Calculations on Pd₃V (Pm3̄m) with r2SCAN+SOC yield a net spin moment of 0.35 μB per atom.
Calculations on Pt substituting for Ni in Pd3Ni3In14 (R3m) (1 in 6) with mBEEF (remark: doubtful: it includes the strain energy of another functional's geometry) yield a ΔE_sub of -1.11 eV.
With hybrid DFT (HSE06), we obtain for Ga₈Pt₆Si (R3̄) a density of states within about 0.4 eV of the Fermi energy of 0.183 states/eV per atom.
Calculations on neutral V_Te (site 2 of 2) in As₃SeTe₄Y₈ (R3̄m) (32-atom simulation cell) with DFT (PBEsol) yield a density of states within about 0.4 eV of the Fermi energy of 0.413 states/eV per atom.
Calculations on the (100) surface of Ga₃Ti₂ (P4/m) (slab thickness = 15.5 Å) with DFT (r2SCAN) yield a work function φ of 4.15 eV.
With SCAN+rVV10, we obtain for a 2D slab of GeSb₄SnTe₈ (Pm) (thickness 1 layer) (remark: doubtful) a valence band maximum below the vacuum level of 5.31 eV.
Calculations on a neutral W-on-Zn antisite in WPd6Zn (P4/mmm) (32-atom cell, from the pure elements) with DFT (r2SCAN) yield a defect formation enthalpy ΔH_f of 3.02 eV.
Calculations on GePt₂SiTi₂ (P4mm) with DFT (PBEsol) yield a volume per atom of 15.3 Å³ per atom.
Calculations on CaCuSi₂ (Cmcm) with DFT (PBEsol) yield a lattice parameter a of 3.908 Å, a cell length b of 6.730 Å, a lattice constant c of 10.87 Å, a mass density of 3.711 g/cm³, an average nearest-neighbor distance of 2.525 Å and an avg. distance from Cu to its 6 NNs of 2.373 Å.
Calculations on In_V in m-lanthanum vanadate (12.5% In substitution) with DFT (r2SCAN) yield a net spin magnetic moment per cell of 2 μB and a maximum site-projected spin moment of 0.792 μB.
Calculations on the (111) surface of Sc3Sn (Pm-3m) (10.3 Å film) with DFT (r2SCAN) (remark: doubtful: it includes the strain energy of another functional's geometry) yield a surface energy of 1.09 J m⁻².
Calculations on neutral V_C (site 1 of 6) in C₆Nb₂Ta₃Ti (P1) (24-atom cell, μ_i = μ_i(pure element)) with hybrid DFT (HSE06) (remark: doubtful: it includes the strain energy of another functional's geometry) yield a defect formation enthalpy ΔH_f of 0.41 eV.
Calculations on the (100) surface of B₄NbTi₂ (Immm) (slab thickness = 7.6 Å) with hybrid DFT (HSE06) yield a density of states within about 0.2 eV of the Fermi energy of 0.374 states/eV per atom.
With DFT (PBEsol), we obtain for neutral V_Ta in Ga₃Nb₄Ta (C2/c) (32-atom cell, μ_i = μ_i(pure element)) a defect formation enthalpy ΔH_f of 2.54 eV.
Calculations on Cd_In (site 3 of 5) in AlAsIn₅N₅ (P1) (1 in every 10 substituted) with DFT (r2SCAN) yield a lattice parameter a of 3.462 Å, a cell length b of 6.333 Å, a lattice constant c of 9.568 Å, an average of the 4 shortest interatomic distances from the doping site of 2.317 Å and a ΔV/V (per-atom volumes) of -0.322 %.
Calculations on Fe_Zn (site 2 of 2) in CaO₃Zn₂ (P3m1) (1 in every 8 substituted) with DFT (r2SCAN) (remark: doubtful: the moment doesn't fit the electron count, so bands are partly filled on this k-mesh) yield a calculated largest eigenvalue gap in the neighborhood of the Fermi level of 1.376 eV and a calculated electronic gap between occupied and empty levels of 0.000 eV.